How well do first-principles methods describe MgN2O6 (Pa-3)?

### Lattice constant a
| source | value | notes |
|---|---|---|
| DFT-PBEsol | 7.561 Å | calculated |
| expt. | 7.477 Å | cubic |

### Density
| source | value | notes |
|---|---|---|
| DFT-HSE06 | 2.24 g/cm³ | calculated |
| PBE0 | 2.25 g/cm³ | calculated |
| r2SCAN+rVV10 | 2.34 g/cm³ | calculated |
| DFT-PBEsol | 2.27 g/cm³ | calculated |
| DFT-r2SCAN | 2.29 g/cm³ | calculated |
| expt. | 2.3 g/cm³ | cubic, 298 K |

### Formation energy
| source | value | notes |
|---|---|---|
| PBE0 | -0.871 eV/atom | calculated |
| DFT-r2SCAN | -0.942 eV/atom | calculated |
| r2SCAN+rVV10 | -0.994 eV/atom | calculated |
| DFT-PBEsol | -1.014 eV/atom | calculated |
| DFT-HSE06 | -0.872 eV/atom | calculated |
| expt. | -188.7 kcal/mol, or -0.9092 eV/atom | formation enthalpy, 298 K |
| expt. | -188.97 kcal/mol, or -0.9105 eV/atom | formation enthalpy, 298 K |
| expt. | -790.7 kJ/mol, or -0.9106 eV/atom | formation enthalpy, 298 K |